Within r²SCAN, the (100) surface of RuRh2Pt in I-4m2 (9.5 Å film) is found to have a work function of 5.2 eV.
the intermetallic Ni4Cu4Zn(001) surface in No. 139 (7.1 Å film) was studied in GGA-PBEsol, where its work function equals 4.9 eV.
A neutral Cd vacancy (site 1 of 4) in MgCd2Te3 in Cm (36-atom cell) was studied in r²SCAN (remark: doubtful: the moment doesn't fit the electron count, so bands are partly filled on this k-mesh), where its net spin magnetization integrated over the cell equals 0.999 Bohr magnetons and its largest local magnetic moment (spin contribution) equals 0.166 Bohr magnetons.
Within HSE06, the intermetallic La6IrCo(10-10) surface in No. 148 (7.8 Å film) is found to have a calculated Eg of 0.0 eV.
Within GGA-PBEsol, a (0001) film of intermetallic Ti4In3 (about 12 Å thick ({0001} on the underlying hexagonal axes), with Ga for the outermost In) is found to have a ⟨dNN⟩ of 2.750 Å, a geometric thickness (center to center of the outermost atoms) of 9.294 Å and a substituent–host nearest-neighbor distance in the film of 2.695 Å.
Within GGA-PBEsol, a neutral iridium antisite on the lanthanum site in lanthanum iridium cobalt phosphide LaIrCoP2 in No. 119 (25-atom cell, from the pure elements) is found to have a formation enthalpy of 4.2 eV.
A sheet of Sb2Te5 in C2/m (3 layers) was studied in rVV10, where its ionization potential (IP) equals 5.0 eV.
Cl substituting for Se in NbSeI3 in C2/c (1 in 8) was studied in LDA, where its calculated HOMO-LUMO gap equals 0.036 eV.
the magnesium cadmium zinc telluride MgCdZn2Te4 in No. 156 was studied in LDA (remark: doubtful), where its one-third of the trace of the high-frequency dielectric tensor equals 8.304 and its direction-averaged n(0) equals 2.882.
Within GGA-PBEsol, Ta substituting for Ba in Ruddlesden-Popper Ba2ZrO4 in I4/mmm (1 in 10) is found to have a substitutional energy of 5.6 eV.
Within GGA-PBEsol, a neutral vacancy on the aluminum sublattice in intermetallic Sc2Co3Al in No. 166 (24-atom cell) is found to have a N(E) within ~0.4 eV of EF of 1.131 states/eV per atom, a spin polarisation of the electronic states near the Fermi level of -33.30 %, a net spin magnetization integrated over the cell of 5.007 Bohr magnetons and a largest local magnetic moment (spin contribution) of 0.707 Bohr magnetons.
The (010) surface of MgY3Pd2CuAl2 in Amm2 (18.5 Å film) was studied in r²SCAN, where its calculated Eg equals 0.0 eV.
CCePRu2 in No. 63 was studied in PET-OMat-S (machine-learned potential), where its formation energy equals -0.7 eV per atom.
Within r2SCAN+rVV10, a neutral vacancy on the cobalt sublattice in intermetallic Be4CoAl in No. 216 (48-atom cell) is found to have a net spin magnetization integrated over the cell of 1 Bohr magnetons and a largest local magnetic moment (spin contribution) of 0.176 Bohr magnetons.
GeS6SiSr2 in No. 225 was studied in SevenNet-l3i5 (machine-learned potential) (remark: doubtful: the cell and its end members may not have kept one structure), where its formation energy referenced to the Pm-3m phases of SrSiS3 and SrGeS3 equals -29.66 meV atom⁻¹.
Within GGA-PBEsol, HgPbSSe4Sn4Te in No. 65 is found to have a N(E) within ~0.4 eV of EF of 0.246 states/eV per atom.
A neutral Cu interstitial in YCu3P2 in P-1 (24-atom cell) was studied in WC, where its N(E) within ~0.4 eV of EF equals 0.248 states/eV per atom.
The (010) surface of Mn2GeO4 in Pbam (13.9 Å film) was studied in GGA-PBEsol (remark: not the ground state), where its magnetization M equals 1.4 μB/atom.
A cobalt-on-iron substitution in iron nickel phosphide FeNi5P in No. 123 (1 in 4) was studied in r²SCAN, where its substitutional energy equals 0.5 eV.
Al substituting for In (site 2 of 2) in Mg12RhIn3 in P4/mmm (8.33% Al) was studied in r²SCAN, where its N(E) within ~0.4 eV of EF equals 0.386 states/eV per atom.
Ba substituting for La in LaAu5 in P6/mmm (1 in 6) was studied in r2SCAN+SOC, where its N(E) within ~0.4 eV of EF equals 0.476 states/eV per atom.
A (100) film of intermetallic Hf2IrCo2 (about 10 Å thick (on the ordered crystal's own axes), with Ru for the outermost Co) was studied in r²SCAN, where its work function equals 3.8 eV.
Within r²SCAN, a lead-on-tin substitution in intermetallic Y10In3Sn3 in No. 189 (1 in 6) is found to have a N(E) within ~0.4 eV of EF of 0.714 states/eV per atom.
Ba7LaBi2Se4 in P1 (far pair) was studied in r2SCAN+SOC (remark: doubtful: it includes the strain energy of another functional's geometry), where its pair interaction energy E_int (negative values indicate attraction) equals -0.102 eV.
Within SOGGA, a neutral Mo vacancy (8-fold site) in Ta5Mo4Fe in P4/mmm (40-atom cell, from the pure elements) (remark: doubtful: it includes the strain energy of another functional's geometry) is found to have a formation enthalpy of 3.9 eV.
Within LDA, a neutral vacancy on the antimony sublattice (site 1 of 3) in Al5P2Sb3 in No. 160 (70-atom cell) (remark: doubtful: the moment doesn't fit the electron count, so bands are partly filled on this k-mesh) is found to have a net spin magnetization integrated over the cell of 0.716 Bohr magnetons and a largest local magnetic moment (spin contribution) of 0.032 Bohr magnetons.
the intermetallic YSc4(110) surface in No. 139 (4.7 Å film) was studied in rev-vdW-DF2, where its N(E) within ~0.2 eV of EF equals 3.215 states/eV per atom.
Within PET-OMAD-S (machine-learned potential), a (100)-oriented surface of sodium aluminum silicide NaAlSi in No. 129 (8.2 Å film) is found to have a surface energy γ of 0.7 J m-2.
The (0001) surface of Zr2CuZn6 in P-3m1 (11.0 Å film) was studied in r²SCAN, where its ⟨dNN⟩ equals 2.544 Å, its slab thickness between the outermost nuclei equals 9.217 Å and its shortest interatomic distance d_min equals 2.441 Å.
Ag substituting for Cu in Cu2SiTe4 in P-42m (1 in 8) was studied in BEEF-vdW (remark: doubtful: it includes the strain energy of another functional's geometry), where its substitutional energy equals 0.2 eV.
The (010) surface of HfMnO4 in P2/c (10.3 Å film) was studied in HSE06 (remark: not the ground state), where its ⟨dNN⟩ equals 1.872 Å, its slab thickness between the outermost nuclei equals 9.388 Å and its shortest interatomic distance d_min equals 1.797 Å.
A (010)-oriented surface of sodium uranium sulfide Na2US3 in No. 12 (11.9 Å film) was studied in GGA-PBEsol, where its surface energy γ equals 1.1 J m-2.